Simulation summary

non-crystalline Al2O3 with 7.2 surface OH groups per square nanometer, reaction MoF6 → MoF5* + F* at a full inhibitor layer of acetic acid (bound by AcOH + OH* → C2H3O2* + H2O; 5.4 per nm²), less one molecule per cell,, 1.11 nm² slab cell, gas phase at 10 Pa by transition-state theory on HSE06-D3(BJ)//r2SCAN+rVV10 (remark: not checked against measurements; one patch of a glass that a learned potential made; the reference layer relaxed to a lower form; the slab has a lower form; with estimated vibrations) -> log10(k/s⁻¹) from the adsorbed state at 400 °C -2.2
non-crystalline HfO2 with 6.7 surface OH groups per square nanometer, reaction O-H* + Ru(EtCp)(dmpd) → O-Ru(dmpd)* + EtCpH (Ru(EtCp)(dmpd) = (2,4-dimethylpentadienyl)(ethylcyclopentadienyl)ruthenium), 1.19 nm² slab cell, gas phase at 10 Pa by transition-state theory on rev-vdW-DF2//r2SCAN+rVV10 (remark: this method missed its lab check on sticking probabilities; crowded by its periodic images; one patch of a glass that a learned potential made; with estimated vibrations) -> log10(k/s⁻¹) from the adsorbed state at 250 °C -6.4
non-crystalline SiO2 with 4.1 surface OH groups per square nanometer, reaction O-H* + MoO2Cl2 → O-MoO2Cl* + HCl at a full inhibitor layer of butylphosphonic acid (bound by BuPO3H2 + OH* → PC4H10O3* + H2O; 3.4 per nm²), less one molecule per cell,, 1.45 nm² slab cell, gas phase at 10 Pa by transition-state theory on optB88-vdW//r2SCAN+rVV10 (remark: not checked against measurements; an unconfirmed saddle; one patch of a glass that a learned potential made; the slab has a lower form; with estimated vibrations) -> log10(k/s⁻¹) from the adsorbed state at 400 °C 4.9
clean TiN (100) facet, reaction Ru(dmbd)(CO)3 → Ru(CO)3* + dmbd* (Ru(dmbd)(CO)3 = tricarbonyl(2,3-dimethylbutadiene)ruthenium) at a full inhibitor layer of butylphosphonic acid (bound by BuPO3H2 → PC4H10O3* + ½ H2; 5.6 per nm²), less one molecule per cell,, 1.78 nm² slab cell, gas phase at 10 Pa by transition-state theory on optB88-vdW//r2SCAN+rVV10 (remark: not checked against measurements; a surface atom is drawn up, over an unknown barrier; from a constrained structure, not a true saddle; its electronic state is in doubt; the top may be a constrained point on the way into the layer; with estimated vibrations) -> log10(k/s⁻¹) from the adsorbed state at 250 °C -65.7
a-Si3N4 with 4.3 NH2/nm² and 4.3 NH/nm², reaction [CHO2]* + Ru(EtCp)2 → EtCp* + [CHO2]Ru(EtCp) (Ru(EtCp)2 = bis(ethylcyclopentadienyl)ruthenium) at a full inhibitor layer of HCOOH (bound by HCOOH + NH2* → CHO2* + NH3; 4.3 per nm²), less one molecule per cell,, 1.16 nm² slab cell, gas phase at 10 Pa by transition-state theory on HSE06-D3(BJ)//r2SCAN+rVV10 (remark: not checked against measurements; a higher saddle may lie on the way; crowded by its periodic images; from a constrained structure, not a true saddle; its edge-sharing tetrahedra may be unusually reactive; one patch of a glass that a learned potential made; the slab has a lower form; with estimated vibrations) -> log10(k/s⁻¹) from the adsorbed state at 250 °C -29.1
bare Ru(0001), reaction Ru(chd)(CO)3 → C9H7O3Ru* + H* (by C-H scission; Ru(chd)(CO)3 = tricarbonyl(1,3-cyclohexadiene)ruthenium) at a full inhibitor layer of acetylacetone (enol) (bound by Hacac → C5H7O2* + ½ H2; 2.5 per nm²), 1.57 nm² cell, gas at 10 Pa by transition-state theory on optB88-vdW//r2SCAN+rVV10 (remark: not checked against measurements; the inhibitors move aside, over an unknown barrier; with estimated vibrations) -> log10(k/s⁻¹) from the adsorbed state at 250 °C -1.6
bare W(110) slab, reaction Hf(OiPr)4 → Hf(OiPr)3* + OiPr* (Hf(OiPr)4 = tetraisopropoxohafnium) at a full inhibitor layer of acetic acid (bound by AcOH → C2H3O2* + ½ H2; 7.4 per nm²), less one molecule per cell,, 1.48 nm² slab cell, gas phase at 10 Pa by transition-state theory on optB88-vdW//r2SCAN+rVV10 (remark: not checked against measurements; a higher saddle may lie on the way; the inhibitors move aside, over an unknown barrier; with estimated vibrations) -> log10(k/s⁻¹) from the adsorbed state at 250 °C -25.8
a-Si2N2O surface with 1.7 NH2 nm⁻², 3.4 OH nm⁻² and 3.4 NH nm⁻², reaction O-H* + Si2H6 → O-SiH3* + SiH4, 1.18 nm² slab cell, gas phase at 10 Pa by transition-state theory on HSE06-D3(BJ)//r2SCAN+rVV10 (remark: r2SCAN+rVV10 missed its lab check on sticking probabilities; its edge-sharing tetrahedra may be unusually reactive; one patch of a glass that a learned potential made; the slab has a lower form; with estimated vibrations) -> log10(k/s⁻¹) from the adsorbed state at 250 °C -3.7